First-principles data

formula; system; theory; remark; result
clean Ir(111) single-crystal surface; ordered monolayer of the carboxylic acid C8H8O2 (R-COOH → RCOO* + ½ H2, R = benzyl), grafting density 3.93 molecules/nm², 2 per simulation cell; rev-vdW-DF2; "not checked against measurements; a thicker slab probably binds a little more strongly"; "ΔE_rxn per molecule (vs uncoated surface + gas, negative if favourable) -1.35 eV; SAM formation energy per area vs the unfunctionalized surface and gas-phase precursor (favorable when negative) -5.3 eV/nm²"
amorphous In-Ga-Zn-O (In:Ga:Zn = 2:1:2); "O atom (neighbours Ga at 1.93 Å (which has 4 O), Ga at 1.93 Å (4 O), Zn at 2.00 Å (4 O), Zn at 2.05 Å (2 O); 2.86 Å from the defect) at an O vacancy with one H 2.2 Å away (charge -1; as H on metal; the missing O was bonded to 2 In and 1 Zn; the metals nearest to the vacant site are Zn at 1.7 Å, In at 2.0 Å, In at 2.4 Å, Zn at 2.9 Å and Ga at 3.5 Å)"; HSE06 ΔSCF on r2SCAN geometries; "not checked against measurements; a learned potential made the glass; metals trap two of the electrons, and in HSE06 such forms are almost never as stable as charge +1; without the cell's charged background, about 0.2 eV higher per unit of positive charge"; O 1s BE shift vs. mean O BE of the defect-free film 1.11 eV
α-AlF3(01-12), six-coordinated site; reaction Al* + CH3CN(g) → Al(CH3CN)* at a top Al atom (originally bonded to 6 F), A = 1.92 nm² per surface cell; RPBE//r2SCAN+rVV10; "not checked against measurements; a state may be metastable"; ΔE_rxn for the ligand-uptake step -0.75 eV
N vacancy with added H and F near the interface of Al2O3 on GaN(0001); 1.5 Å deep in GaN, interface 1, Ga-face (0001) GaN/Al2O3; HSE06; one site in one model; total spin moment in charge state +1 0.00 Bohr magnetons
wurtzite ZnS doped with 16.7% Mg on the cation sites; zero pressure, single Zn40Mg8S48 SQS realization, lowest switching path found with all atoms free to move independently, 48 f.u.; PBEsol; not checked against measurements; activation barrier for ferroelectric switching 72.3 meV per formula unit
SiH2OC(CH3)(CHC(CH3)(O)) on Rh(100); -; rev-vdW-DF2; some starts fell apart, so it may be short-lived; "net Bader charge of the adsorbate -0.11 e; adsorption-induced work function change at a coverage of one adsorbate per 1.16 nm² -0.64 eV; highest-frequency harmonic mode of the adsorbate 3057 cm-1"
hydrogen-terminated Ge(110) surface; neutral Te atom on Ge's site, lateral cell area of 1.36 nm²; r2SCAN+rVV10; "this method missed its lab check; includes a rearrangement of the surface"; E_seg(6→2), negative = favourable -0.98 eV
Al_3 cluster on the clean TiC(100) surface; most stable flat-lying geometry; r2SCAN+rVV10; -; "min. d(Al–Al), intracluster 2.60 Å; shortest bond length to surface C 1.99 Å; qB(cluster) 1.88 e; net spin magnetization of the cluster by Hirshfeld partitioning 1.1 Bohr magnetons; cluster/support interaction energy with the isolated cluster kept at its adsorbed geometry (positive for attraction) 6.24 eV"